{"formula": "Sr2PtGe", "sg": "Amm2, No. 38", "xc": "r²SCAN+rVV10", "average energy of a set of vacancies [eV]": 1.19}
{"formula": "CaIn2O4", "sg": "Fd-3m, No. 227", "xc": "DFT-PBEsol", "B_0 [GPa]": 131}